Computed values

2H-aluminium nitride, Pd_Al, charge -1, spin 1, about Cs symmetry, nucleus: Al with 4 N at 1.89 to 1.91 Å, 4.94 Å from the atom with the most spin; PBEsol on HSE06 geometries (remark: the isotropic part lacks core polarization); isotropic ²⁷Al hyperfine coupling a: 6.87 MHz; axial ²⁷Al hyperfine coupling b (A∥ = a + 2b): 0.78 MHz
θ-Al2O3 (C2/m), Mg on Al's site next to Si on Al's site, charge -1, spin 1/2, on the Al site with 4 O at a mean 1.77 Å and the Al site with 6 O at a mean 1.93 Å, about C1 symmetry, nucleus: Al with 6 O at 1.86 to 2.00 Å, 3.27 Å from the atom with the most spin; HSE (remark: this charge is never the stable one; the isotropic part lacks core polarization); isotropic ²⁷Al hyperfine coupling a: 47.9 MHz; axial ²⁷Al hyperfine coupling b (A∥ = a + 2b): 2.21 MHz